| formula | symmetry | system | method | remark | lowest zone-center optical phonon frequency (negative if imaginary) [cm⁻¹] |
|---|---|---|---|---|---|
| tetragonal Sr2CaGaN3 | No. 123 | shear strain of +1.8% between the [110] and [001] directions | r2SCAN | doubtful | 47.10 |